First-principles data

(101) surface of α-cristobalite SiO2 with 4.9 Q³ silanols/nm², band of the O-H stretch of weakly hydrogen-bonded OH bonded to Si (one mode per cell) at the reacting site after the step O-Mo(NMe2)3* → O-MoH(NMe2)2* + MeN=CH2 (earlier: Mo(NMe2)4 binds at O-H and loses NMe2 as HNMe2), simulation cell of 1.6 nm² by r2SCAN+rVV10 (remark: such values missed their lab check in r2SCAN+rVV10; the product may have lower forms) -> harmonic wavenumber 3269 cm-1, vibrational wavenumber in the harmonic approximation with hydrogen exchanged for deuterium 2385 cm-1
amorphous InGaZnO4 slab bearing 6.9 OH per square nanometer of surface, band of the rock of SiH2 bonded to two O (mixed with the skeletal bend at SiH2 bonded to two O; one mode per cell) at the reacting site after the step O-SiH3* + H2O → O-SiH2(OH)* + H2 (earlier: SiH3(NiPr2) binds at O-H and loses NiPr2 as HNiPr2), simulation cell of 1.2 nm² by rev-vdW-DF2 (remark: such values missed their lab check in r2SCAN+rVV10; one small patch, and a learned potential made the glass; the product may have lower forms) -> harmonic wavenumber 709 cm-1
clean monoclinic HfO2(-111) surface, band of the antisymmetric C-H stretch of CH3 bonded to Si (3 modes per cell) at the reacting site after the step SiMe2(NMe2)2 → SiMe2(NMe2)* + NMe2*, simulation cell of 1.3 nm² by PBEsol (remark: such values missed their lab check in r2SCAN+rVV10; the product may have lower forms) -> intensity-weighted band centre (harmonic) 3044 cm-1
wurtzite gallium mononitride, Li at the Ga position complexed with B at the Ga position, charge -1, C1 symmetry, local vibrational mode: the 6th highest of 9, in a phonon gap by r²SCAN (remark: its lab check passed, but had no case like this) -> harmonic wavenumber 437 cm-1, harmonic wavenumber ν̃ after ¹¹B → ¹⁰B isotope substitution of the defect boron atom 442 cm-1, harmonic frequency ω with nitrogen-15 substituted for one nitrogen-14 atom at a distance of 1.60 Å from the defect's boron 433 cm-1
β-Si3N4(0001) covered with NH2 (6.0 nm⁻²) and NH (6.0 nm⁻²), band of the N-H stretch of weakly hydrogen-bonded NH bonded to two Si (one mode per cell) at the reacting site after the step Ru(dmbd)(CO)3 → Ru(dmbd)(CO)2* + CO (dmbd = 2,3-dimethylbutadiene), simulation cell of 1.5 nm² by PBEsol (remark: such values missed their lab check in r2SCAN+rVV10; the product may have lower forms) -> harmonic wavenumber 3315 cm-1
Si(100)-(2×1), with one H on each dimer atom, band of the bend of CH bonded to two C and Hf (the 5th highest in wavenumber of 6 such; 6 modes per cell) at the reacting site after the step Si-H* + Hf(MeCp)2Me(OMe) → Si-Hf(MeCp)2(OMe)* + CH4, 1.2 nm² cell by r2SCAN+rVV10 (remark: the product may have lower forms) -> intensity-weighted band centre (harmonic) 832 cm-1, vibrational wavenumber in the harmonic approximation with hydrogen exchanged for deuterium 653 cm-1
bare rhodium (111) substrate, band of the antisymmetric C-H stretch of CH2 bonded to C and Rh (one mode per cell) at the reacting site after the step ZnEt2 → ZnEt* + Et*, simulation cell of 1.0 nm² by rev-vdW-DF2 (remark: such values missed their lab check in r2SCAN+rVV10; the product may have lower forms) -> harmonic wavenumber 2971 cm-1
bare molybdenum (110) substrate, band of the C-C stretch of CH bonded to two C and Mo (mixed with the bend of CH bonded to two C and Mo; bend of CH bonded to two C and two Mo; the 2nd highest in wavenumber of 3 such; 2 modes per cell) at the reacting site after the step aniline → NHPh* + H* (aniline dissociates at a bond to H), simulation cell of 1.1 nm² by r2SCAN+rVV10 (remark: such values missed their lab check in r2SCAN+rVV10; the product may have lower forms) -> intensity-weighted band centre (harmonic) 1340 cm-1, vibrational wavenumber in the harmonic approximation with hydrogen exchanged for deuterium 1264 cm-1